Calculated properties

Formula	Space group	System	Method	Result	experiment
Rb2PbSn intermetallic	C2/c	-	r²SCAN+rVV10	volume 43.4 Å³/atom	-
copper nickel fluoride Cu2NiF8	Pbcn	-	r²SCAN+U	bulk modulus 97 GPa	-
chromium germanide Cr5Ge	C2/c	-	DFT-r2SCAN	volume 13.5 Å³/atom	-
Ge7O23H18	R3	-	HSE06+D3	volume 9.8 Å³/atom	-
Fe4GeO8	R3m	-	r²SCAN+U, by a search for non-collinear orders	net moment with spins free to turn 0.00 μB per formula unit	-
MoPdAg2 intermetallic	P21/m	-	DFT-r2SCAN	density 10.63 g/cm³; energy above competing phases 51 meV/atom; cohesive energy 3.88 eV/atom; states at Fermi level 0.43 per eV per atom	-
PdBi intermetallic	P63/mmc	no spin	r²SCAN+rVV10	formation energy -0.11 eV/atom	-
vanadium ruthenium zinc germanide V8Ru16ZnGe7	Fm-3m	-	DFT-r2SCAN	net magnetic moment 0.19 μB/atom	-
Na4CdOF4	P42/m	(1 2 0)-oriented surface	DFT-r2SCAN	ionization energy 4.48 eV	-
platinum indium antimonide Pt2InSb	Pmn21	-	r²SCAN+rVV10	formation energy -0.49 eV/atom	-
strontium silver osmium oxide Sr3AgOsO6	R-3c	-	DFT-r2SCAN	largest atomic moment 1.35 μB; magnetisation 0.00 T; lead of parallel spins over the best other order -26 meV per magnetic atom	-
manganese(II) fluoride	P63mc	-	r²SCAN+U	largest atomic moment 4.29 μB; magnetisation 0.00 T; lead of parallel spins over the best other order -0.5 meV per magnetic atom	MnF2 (rutile, P42/mnm): ordered moment 5 μB (for Mn)